Computed values

Task: estimate the HSE06 on r²SCAN+rVV10 geometries result for polar orthorhombic (Pca21) Hf0.5Zr0.5O2 with Sr on 3.12% of the cation sites and compensating vacancies on 1.56% of the O sites ((111) film at 0% biaxial strain, one quasi-random Zr16Hf15SrO63 cell, lowest unconstrained path found for polarization reversal in 32 formula units) (remark: not checked against measurements).
Answer: polarisation switching barrier 44.0 meV per formula unit

Task: estimate the ωB97M-V/SMD//B3LYP-D4 result for the third transition state in the aqueous cleavage of the Si-N bond of Si(NHSiH3)F2-NHSiH3 (a cluster model of silicon nitride) by OH⁻ with N(CH3)4⁺ (3 further explicit waters, etchant at 1 mol/L, its parts already together, associative path; at this point: Si-N breaks and H transfer).
Answer: Si-N WBO (bond to leaving group) 0.38, partial charge on the central Si from IAO population analysis 1.87 e and IAO partial charge of the leaving nitrogen atom -0.95 e

Task: estimate the LDA on r²SCAN+rVV10 geometries result for an isolated slab with 6 metal-atom layers built from bulk P42/nmc Hf₀.₅Zr₀.₅O₂ in the (101) orientation (indexing cell 3.6 × 3.6 × 5.2 Å, Hf–Zr alternating-plane order, bare faces, 2 In-for-Hf and 1 O vacancy per 45 Å² cell, dopants in the second cation layer from the surface) (remark: the same calculation in r2SCAN+rVV10 missed its lab check; the doped film is only metastable; the doped film is only metastable with the dopants in the middle; includes a rearrangement of a face with the dopants in the middle).
Answer: In segregation energy from the middle of the slab, negative values favourable -0.442 eV per In

Q: What does r2SCAN give for a vacancy–Sr defect pair (Va_O–Sr_Hf) in HfZrO₄ (Pc, no. 7) (polar orthorhombic polymorph, (001) planes occupied alternately by hafnium and zirconium, defect of net charge -2 at the oxygen position 2.04 to 2.13 Å from 2 Hf and 2.17 Å from 1 Zr) (remark: such values missed their lab check, which had only other elements)?
A: The defect-induced change in the 3d binding energy of one zirconium atom 2.8 Å from the center of the defect (initial-state model, relative to the perfect crystal) is -0.89 eV and the defect-induced change in the 3d binding energy of one zirconium atom 3.4 Å from the center of the defect (initial-state model, relative to the perfect crystal) is -0.53 eV.